Simulation summary

[r2SCAN+rVV10] bare Ru(0001), tricarbonyl(2,3-dimethylbutadiene)ruthenium adsorbed on a full inhibitor layer of butanal (bound by butanal → C4H7O* + ½ H2; 3.8 per nm²), 1.57 nm² cell: smallest adsorbate–inhibitor H–H separation = 2.06 angstrom, precursor Ru height relative to the top of the undisturbed layer (highest heavy atom) = 2.2 angstrom, sum of the Bader net atomic charges over the adsorbed molecule = -0.01 e
[r2SCAN+rVV10] clean (110) facet of W, tetrakis(ethylmethylamido)hafnium adsorbed on a full inhibitor layer of butylphosphonic acid (bound by BuPO3H2 → PC4H10O3* + ½ H2; 5.4 per nm²), 1.48 nm² cell: smallest adsorbate–inhibitor H–H separation = 2.20 angstrom, precursor Hf height relative to the top of the undisturbed layer (highest heavy atom) = 3.0 angstrom, sum of the Bader net atomic charges over the adsorbed molecule = 0.01 e
[r2SCAN+rVV10] clean (100) surface of TiN, tricarbonyl(trimethylenemethane)ruthenium adsorbed on a full inhibitor layer of acetylacetone (enol) (bound by Hacac → C5H7O2* + ½ H2; 3.4 per nm²), less one molecule per cell,, 1.78 nm² cell (remark: its electronic state is in doubt): smallest adsorbate–inhibitor H–H separation = 2.23 angstrom, precursor Ru height relative to the top of the undisturbed layer (highest heavy atom) = 3.5 angstrom, sum of the Bader net atomic charges over the adsorbed molecule = -0.01 e
[r2SCAN+rVV10] clean (111) facet of Cu, pentakis(dimethylamido)tantalum adsorbed on a full inhibitor layer of acetic acid (bound by AcOH → C2H3O2* + ½ H2; 6.7 per nm²), less one molecule per cell,, 1.48 nm² cell: smallest adsorbate–inhibitor H–H separation = 2.06 angstrom, precursor Ta height relative to the top of the undisturbed layer (highest heavy atom) = 3.0 angstrom, sum of the Bader net atomic charges over the adsorbed molecule = 0.01 e